- amorphous HfO2 surface bearing 6.7 OH groups per nm², reaction O-[C2H6ClSi]* + Hf(NMe2)4 → O-Hf(NMe2)3* + [C2H6ClSi]NMe2 (Hf(NMe2)4 = tetrakis(dimethylamido)hafnium) at a full inhibitor layer of dichlorodimethylsilane (bound by SiMe2Cl2 + H* → SiC2H6Cl* + HCl; 3.3 per nm²), less one molecule per cell,, 1.19 nm² slab cell, gas phase at 10 Pa: transition-state theory on optB88-vdW//r2SCAN+rVV10 (remark: not checked against measurements; an unconfirmed saddle; one patch of a glass that a learned potential made; with estimated vibrations) log10 of the net rate per site in s⁻¹ at 150 °C, for this reaction in the absence of competing ones -16.1, log10 of the net rate per site in s⁻¹ at 250 °C, for this reaction in the absence of competing ones -14.3, log10 of the net rate per site in s⁻¹ at 350 °C, for this reaction in the absence of competing ones -13.0
- bare Mo(110), reaction [C5H14NSi]* + Ta(NtBu)(NMe2)3 → NMe2* + [C5H14NSi]Ta(NtBu)(NMe2)2* (Ta(NtBu)(NMe2)3 = (tert-butylimido)tris(dimethylamido)tantalum) at a full inhibitor layer of (dimethylamino)trimethylsilane (bound by SiMe3(NMe2) → SiC5H14N* + ½ H2; 2.0 per nm²), 1.54 nm² cell: rev-vdW-DF2//r2SCAN+rVV10 (remark: not checked against measurements) ΔE, separated reactants → adsorbed products 0.27 eV
- bare TiN(100) surface, Mo(CO)6 adsorbed on a full inhibitor layer of trimethoxy(propyl)silane (bound by Si(nPr)(OMe)3 → SiC5H13O2* + CH3O*; 1.7 per nm²), less one molecule per cell,, 1.78 nm² slab cell, gas phase at 10 Pa: transition-state theory on rev-vdW-DF2//r2SCAN+rVV10 (remark: not checked against measurements; the adsorbed precursor has a lower state, perhaps behind a barrier; with estimated vibrations) base-10 logarithm of the equilibrium fractional coverage of the intact adsorbate at 250 °C, without reactions -6.9
- amorphous SiO2 surface bearing 4.1 OH groups per nm², reaction O-H* + Ta(NtBu)(NMe2)3 → O-Ta(NHtBu)(NMe2)3* (Ta(NtBu)(NMe2)3 = (tert-butylimido)tris(dimethylamido)tantalum) at a full inhibitor layer of (dimethylamino)trimethylsilane (bound by SiMe3(NMe2) + H* → SiC3H9* + C2H7N; 2.8 per nm²), less one molecule per cell,, lateral cell area: 1.45 nm²: r2SCAN+rVV10 (remark: not checked against measurements; one patch of a glass that a learned potential made; the slab has a lower form) ΔE, separated reactants → adsorbed products -1.29 eV